DD-RSH-CAM gives an interstitial Ta atom in hafnon (hafnium orthosilicate) (remark: a lower state may be missing; spin-orbit coupling matters here, and is left out; less sure for a partly filled d or f shell; this method missed its lab check) a transition level above valence band (+4/+3) of 3.96 eV, a transition level below conduction band (+4/+3) of 4.94 eV, a transition level above valence band (+3/+2) of 4.89 eV, a transition level below conduction band (+3/+2) of 4.00 eV, a transition level above valence band (+2/+1) of 5.88 eV and a transition level below conduction band (+2/+1) of 3.02 eV.
r²SCAN+rVV10 gives the ligand transfer F* + SiCl3(CH3) → Cl* + SiFCl2(CH3), which hands Cl to a top Al atom (originally bonded to 2 O and 2 F) on a-Al₂O₃ with an areal fluorine density of 7.2×10¹⁴ cm⁻² (periodic surface cell, 1.11 nm² in area) (remark: this method missed its lab check on barriers; a more strongly bound state lies off this path; one patch of a glass that a learned potential made; the barrier may be largely the molecule's release from another site; the surface is metastable, as it has a lower form) an overall barrier (largest rise from any state to a later one, desorption included) of 0.68 eV.
DFT (r2SCAN) predicts that an O atom (bonded to 2 Ga and 1 Zn at 1.81 to 1.91 Å) in amorphous mixed oxide of indium, gallium and zinc in the atomic proportions 1:4:1 (quenched sample no. 4, free of defects) (remark: such values missed their lab check; a learned potential made the glass) has a quadrupole coupling C_Q of ¹⁷O of 6.04 MHz and a field-gradient asymmetry η of 0.59.
HSE06-D3(BJ)//r²SCAN+rVV10 gives the reaction H* → H(g) (desorption of a radical) at a surface As adatom on otherwise clean InAs(111)B-2×2 (a neighbouring As bears nothing, 1.92 nm² cell) (remark: not checked against measurements; includes a rearrangement of the surface; the surface rearranged as it relaxed) a desorption energy of 1.27 eV.